First-principles data

Au2Ag in Fddd by r²SCAN → unit-cell parameter a 5.915 Å, length of lattice vector b 5.916 Å, lattice constant c 23.93 Å
In₆NPAs₄ in Pm by r²SCAN → unit-cell parameter a 5.828 Å, length of lattice vector b 4.156 Å, lattice constant c 12.62 Å